{"formula": "PrAlH6", "sg": "R-3m", "case": "(11-20) facet, 12.6 Å thick layer", "xc": "MACE-MPA-0 (machine-learned potential)", "surface energy γ [J/m^2]": 0.39}
{"formula": "hexagonal YH3O3", "sg": "P63/m", "case": "(10-10) surface, 10.8 Å film", "xc": "SCAN", "E_vac − E_VBM [eV]": 5.95}